- NbGa (I41/amd), (001) surface, film 14.8 angstroms in thickness: DFT (LDA) density of states within about 0.2 eV of the Fermi energy 0.653 states/eV per atom
- Zr6SiSb2 (P-62m), (10-10) surface, 19.5 Å film: vdW-DF2 density of states within about 0.2 eV of the Fermi energy 0.654 states/eV per atom